Calculations on Fe substituting for V in VIr3 (Pm-3m) (1 in 8) with r2SCAN yield a DOS within ~0.4 eV of E_F of 0.581 states/eV per atom, a spin polarization ratio near the Fermi energy of 6.22 %, a net spin magnetic moment per cell of 4.478 μ_B and a largest local magnetic moment (spin contribution) of 3.429 μ_B.